According to r2SCAN+rVV10, Cmcm ScGe(001) on Pmc21 AlGaN2(010) [wurtzite (10-10)] (remark: this method failed a lab check: work of separation) has a work of separation W_sep of 2.58 J m⁻².
At the r2SCAN+rVV10 level, I41/amd Sn(101) on P-6m2 NbN(10-10), fit 2 shows a work of separation W_sep of 1.06 J m⁻², a minimum atom–atom distance between film and substrate of 2.22 Å and a work function difference (Sn minus NbN) of -1.17 eV.
According to r2SCAN+rVV10, the P6_3/mmc Pt2B(0001)/Cmce BaSiN2(010) interface (remark: this method failed a lab check: work of separation) has a work of separation W_sep of 0.989 J m⁻².
According to r2SCAN+rVV10, Fm-3m Ba2MgWO6(110) on F-43m InP(110) has a work of separation W_sep of 0.696 J m⁻², a minimum atom–atom distance between film and substrate of 2.16 Å and an interface dipole (ID) of -0.980 eV.
At the r2SCAN+rVV10 level, the Fd-3m YRh2(111)/Fd-3m LuRh2(111) interface shows a work of separation W_sep of 4.76 J m⁻², a minimum atom–atom distance between film and substrate of 2.65 Å and a work function difference (YRh2 minus LuRh2) of -1.62 eV.
At the r2SCAN+rVV10 level, the Pn-3m SiC2N4(100)/P2_1/c Ba3P14(010) interface shows a work of separation W_sep of 1.12 J m⁻², a minimum atom–atom distance between film and substrate of 1.64 Å and an interface dipole (ID) of 1.61 eV.
At the r2SCAN+rVV10 level, the P-4m2 HgCdTe2(001) [zincblende (100)]/P2/c MgWO4(11-1) interface shows a work of separation W_sep of 0.336 J m⁻², a minimum atom–atom distance between film and substrate of 2.59 Å and an interface dipole (ID) of -0.121 eV.
According to r2SCAN+rVV10, the Fm-3m Pt(100)/Pm-3m YAg(110) interface, coincidence cell 4 has a work of separation W_sep of 4.58 J m⁻², a minimum atom–atom distance between film and substrate of 2.59 Å and a work function difference (Pt minus YAg) of 2.44 eV.
According to r2SCAN+rVV10, the P-3m1 MgI2(0001)/R-3m Cs2O(0001) interface has a work of separation W_sep of 0.229 J m⁻², a minimum atom–atom distance between film and substrate of 4.10 Å and an interface dipole (ID) of 0.885 eV.
According to r2SCAN+rVV10, the P4/nmm CaHCl(001)/Fm-3m TbN(100) interface has a work of separation W_sep of 0.347 J m⁻², a minimum atom–atom distance between film and substrate of 3.20 Å and an interface dipole (ID) of -0.255 eV.
At the r2SCAN+rVV10 level, the P-3m1 Ag2BaS2(0001)/R-3m Bi2Te2Se(0001) interface shows a work of separation W_sep of 0.527 J m⁻², a minimum atom–atom distance between film and substrate of 2.85 Å and an interface dipole (ID) of 0.488 eV.
According to r2SCAN+rVV10, the Fm-3m GeTe(110)/P3_221 SiO2(01-11) interface has a work of separation W_sep of 0.151 J m⁻², a minimum atom–atom distance between film and substrate of 1.85 Å and an interface dipole (ID) of -0.330 eV.